Computed values

Within r2SCAN+rVV10, the bismuth gold sulfide Bi$_3$AuS$_5$ [No. 12] is found to have a gap slope with pressure of -43.4 meV/GPa, a computed gap slope with log volume of 1.99 eV, a computed least direct gap slope with log volume of 1.99 eV and a hydrostatic bulk modulus of 45.8 GPa.

Within r2SCAN+U, Sr2LuWO6 [C2/m] is found to have a gap slope with pressure of -9.2 meV/GPa, a computed gap slope with log volume of 1.43 eV, a computed least direct gap slope with log volume of 1.06 eV, a log moment slope with log volume of 0.23 and a hydrostatic bulk modulus of 155 GPa.

CaGe$_2$S$_4$ [No. 62] was studied in r2SCAN, where its gap slope with pressure equals -70.2 meV/GPa, its computed gap slope with log volume equals 3.17 eV, its computed least direct gap slope with log volume equals 2.53 eV and its hydrostatic bulk modulus equals 45.2 GPa.

ZnSnO3 [Pnma] was studied in r2SCAN, where its gap slope with pressure equals 39.5 meV/GPa, its computed gap slope with log volume equals -7.64 eV, its computed least direct gap slope with log volume equals -7.40 eV and its hydrostatic bulk modulus equals 193 GPa.

the lanthanum bismuth oxide La$_4$Bi$_2$O$_9$ [No. 1] was studied in r2SCAN, where its gap slope with pressure equals -36.3 meV/GPa, its computed gap slope with log volume equals 1.98 eV, its computed least direct gap slope with log volume equals 1.61 eV and its hydrostatic bulk modulus equals 54.5 GPa.

C$_8$H$_7$O$_9$Tb [No. 2] was studied in r2SCAN+rVV10 (remark: 4f levels left out), where its gap slope with pressure equals -40.1 meV/GPa, its computed gap slope with log volume equals 1.59 eV, its computed least direct gap slope with log volume equals 1.76 eV and its hydrostatic bulk modulus equals 39.5 GPa.

Within r2SCAN+rVV10, the lanthanum yttrium sulfide LaYS$_3$ [No. 62] is found to have a gap slope with pressure of -18.7 meV/GPa, a computed gap slope with log volume of 1.30 eV, a computed least direct gap slope with log volume of 1.30 eV and a hydrostatic bulk modulus of 69.4 GPa.

the titanium vanadium oxide TiV$_3$O$_8$ [No. 9] was studied in r2SCAN+U, where its gap slope with pressure equals -28.5 meV/GPa, its computed gap slope with log volume equals 4.77 eV, its computed least direct gap slope with log volume equals 3.42 eV, its log moment slope with log volume equals 0.35 and its hydrostatic bulk modulus equals 168 GPa.